Computed values

1. rhombohedral Cu2CrCl6 (R3, no. 146): vdW-DF2 D(E) averaged from about 0.2 eV below to about 0.2 eV above E_F 0.878 states/eV per atom, spin polarization near E_F 84.15 %, maximum atom-resolved spin moment 2.764 μ_B
2. monoclinic RuPd2NiSi4 (Pm, no. 6), ε = +1% along [010], all other strain components zero: DFT-r2SCAN D(E) averaged from about 0.2 eV below to about 0.2 eV above E_F 0.227 states/eV per atom, strain energy per atom 0.882 meV atom⁻¹, applied uniaxial stress (σ > 0 for tension) 2.029 GPa
3. monoclinic Nb2TaSiGe5 (C2, no. 5), biaxial ε_∥ = +1.2%, (001) plane: r²SCAN+SOC D(E) averaged from about 0.2 eV below to about 0.2 eV above E_F 0.354 states/eV per atom
4. tetragonal BeAu2GeO4 (I-4, no. 82): DFT-r2SCAN D(E) averaged from about 0.2 eV below to about 0.2 eV above E_F 0.392 states/eV per atom
5. monoclinic Co2AgNi5 (P2, no. 3), biaxial ε_∥ = -0.75%, (001) plane: WC D(E) averaged from about 0.2 eV below to about 0.2 eV above E_F 1.252 states/eV per atom, spin polarization near E_F -72.80 %, maximum atom-resolved spin moment 1.762 μ_B
6. tetragonal ZnMnSi (P4/nmm, no. 129): PBEsol+SOC (remark: not the ground state) D(E) averaged from about 0.2 eV below to about 0.2 eV above E_F 0.499 states/eV per atom, maximum atom-resolved spin moment 1.871 μ_B, maximum on-site orbital magnetic moment (absolute value) 0.018 μ_B
7. cubic FeIr2Ge (Fm-3m, no. 225): DFT-r2SCAN D(E) averaged from about 0.2 eV below to about 0.2 eV above E_F 1.025 states/eV per atom, mean Fermi velocity ⟨v_F⟩ 2.958 10⁵ m/s, spin polarization near E_F -39.80 %, maximum atom-resolved spin moment 3.242 μ_B
8. monoclinic ordered Ge1.5Si1.5C (Pm, no. 6): DFT-PBEsol D(E) averaged from about 0.2 eV below to about 0.2 eV above E_F 0.197 states/eV per atom
9. MnFeNi4Ga2 (P4/mmm), +3% uniaxial strain along [001]: DFT-HSE06 (remark: doubtful: it relaxed to a cell whose proportions differ from the given one's by over 8%) D(E) averaged from about 0.2 eV below to about 0.2 eV above E_F 0.217 states/eV per atom, spin polarization near E_F 7.24 %, maximum atom-resolved spin moment 4.101 μ_B, strain energy per atom 3.367 meV atom⁻¹, applied uniaxial stress (σ > 0 for tension) 2.414 GPa
10. monoclinic VSnSe2Te2 (P2/m, no. 10): HSE06+D3(BJ) (remark: not the ground state) D(E) averaged from about 0.2 eV below to about 0.2 eV above E_F 0.235 states/eV per atom, spin polarization near E_F -9.06 %, maximum atom-resolved spin moment 1.827 μ_B
11. Ta4N5 (I4/m), -3% uniaxial strain along [100]: DFT-PBEsol D(E) averaged from about 0.2 eV below to about 0.2 eV above E_F 0.170 states/eV per atom, strain energy per atom 17.87 meV atom⁻¹, applied uniaxial stress (σ > 0 for tension) -17.47 GPa
12. rhombohedral Sc4Pd3 (R-3m, no. 166): DFT-r2SCAN D(E) averaged from about 0.2 eV below to about 0.2 eV above E_F 0.697 states/eV per atom, Hill-averaged shear modulus G_H 35.32 GPa, VRH Young's modulus 94.43 GPa, single-crystal elastic constant C11 141.3 GPa, single-crystal elastic constant C12 78.62 GPa, single-crystal elastic constant C13 74.65 GPa
13. monoclinic NbWGaC (Pm, no. 6): DFT-r2SCAN D(E) averaged from about 0.2 eV below to about 0.2 eV above E_F 0.439 states/eV per atom
14. tetragonal Sc2TiZnN (P4/mmm, no. 123), ε = -4.5% along [001], all other strain components zero: MS-B86bl D(E) averaged from about 0.2 eV below to about 0.2 eV above E_F 0.558 states/eV per atom, strain energy per atom 33.71 meV atom⁻¹, applied uniaxial stress (σ > 0 for tension) -15.10 GPa
15. IrNi3Ge2Si2 (Pm): DFT-PBEsol D(E) averaged from about 0.2 eV below to about 0.2 eV above E_F 0.285 states/eV per atom
16. tetragonal Pb2Zn3SeTe4 (I4mm, no. 107): DFT-HSE06 D(E) averaged from about 0.2 eV below to about 0.2 eV above E_F 0.203 states/eV per atom
17. tetragonal CrPt5 (P4/mmm, no. 123): WC D(E) averaged from about 0.2 eV below to about 0.2 eV above E_F 1.349 states/eV per atom, spin polarization near E_F 7.08 %, maximum atom-resolved spin moment 0.831 μ_B
18. In (Pa-3): DFT (LDA) D(E) averaged from about 0.2 eV below to about 0.2 eV above E_F 0.432 states/eV per atom
19. rutile vanadium dioxide (P42/mnm, no. 136), under +1.5% shear between [001] and [100]: BEEF-vdW D(E) averaged from about 0.2 eV below to about 0.2 eV above E_F 0.539 states/eV per atom, spin polarization near E_F 99.51 %, maximum atom-resolved spin moment 1.074 μ_B, strain energy per atom 0.876 meV atom⁻¹, shear stress component 1.840 GPa
20. tetragonal Hf4PtPd (P4/mmm, no. 123), (001) in-plane biaxial strain of +1.5%, no out-of-plane cell relaxation: DFT-PBEsol D(E) averaged from about 0.2 eV below to about 0.2 eV above E_F 0.540 states/eV per atom, strain energy per atom 9.079 meV atom⁻¹, mean biaxial stress (tension positive) 5.179 GPa
21. tetragonal LaFeAl2O6 (P4/mmm, no. 123): AM05 (remark: not the ground state) D(E) averaged from about 0.2 eV below to about 0.2 eV above E_F 0.120 states/eV per atom, spin polarization near E_F -86.03 %, maximum atom-resolved spin moment 3.914 μ_B
22. hexagonal AuGaO2 (P63/mmc, no. 194): DFT-PBEsol D(E) averaged from about 0.2 eV below to about 0.2 eV above E_F 0.091 states/eV per atom
23. orthorhombic Hf2Pt3Cu3 (Pmmm, no. 47), at 1.5 GPa: DFT-r2SCAN D(E) averaged from about 0.2 eV below to about 0.2 eV above E_F 0.648 states/eV per atom
24. cubic MnPtNiGa (F-43m, no. 216), at 4 GPa: DFT (LDA) D(E) averaged from about 0.2 eV below to about 0.2 eV above E_F 0.628 states/eV per atom, mean Fermi velocity ⟨v_F⟩ 4.503 10⁵ m/s, spin polarization near E_F -28.00 %, maximum atom-resolved spin moment 3.268 μ_B
25. orthorhombic CoGeNi2Si4 (Pmm2, no. 25): DFT-r2SCAN (remark: doubtful: the average over energy may be far from the value at the Fermi level itself, and can even change the other way) D(E) averaged from about 0.2 eV below to about 0.2 eV above E_F 0.406 states/eV per atom
26. rhombohedral TiVCN (R3m, no. 160): DFT-PBEsol D(E) averaged from about 0.2 eV below to about 0.2 eV above E_F 0.416 states/eV per atom, mean Fermi velocity ⟨v_F⟩ 4.325 10⁵ m/s
27. monoclinic ZrScFe7 (Cm, no. 8): v2-sregTM D(E) averaged from about 0.2 eV below to about 0.2 eV above E_F 0.649 states/eV per atom, spin polarization near E_F -17.63 %, maximum atom-resolved spin moment 2.458 μ_B
28. tetragonal WCoCu (I4mm, no. 107), at the lattice parameters of WRuCu: AM05 D(E) averaged from about 0.2 eV below to about 0.2 eV above E_F 0.745 states/eV per atom, mean Fermi velocity ⟨v_F⟩ 1.550 10⁵ m/s
29. monoclinic Mo5Fe (C2/m, no. 12): DFT (LDA) D(E) averaged from about 0.2 eV below to about 0.2 eV above E_F 0.852 states/eV per atom, spin polarization near E_F 25.37 %, maximum atom-resolved spin moment 2.240 μ_B
30. trigonal Pd2Zn3 (P-3m1, no. 164), biaxial ε_∥ = +1%, (0001) plane: LDA (VWN) D(E) averaged from about 0.2 eV below to about 0.2 eV above E_F 0.366 states/eV per atom
31. hexagonal palladium monosilicide (P63/mmc, no. 194), at 3 GPa: DFT-HSE06 D(E) averaged from about 0.2 eV below to about 0.2 eV above E_F 0.353 states/eV per atom, mean Fermi velocity ⟨v_F⟩ 9.591 10⁵ m/s
32. cubic iron mononitride (F-43m, no. 216), at the lattice parameters of ZnN: DFT-PBEsol D(E) averaged from about 0.2 eV below to about 0.2 eV above E_F 0.909 states/eV per atom, mean Fermi velocity ⟨v_F⟩ 2.879 10⁵ m/s, Hill-averaged shear modulus G_H 66.00 GPa, VRH Young's modulus 157.8 GPa, single-crystal elastic constant C11 169.2 GPa, single-crystal elastic constant C12 45.11 GPa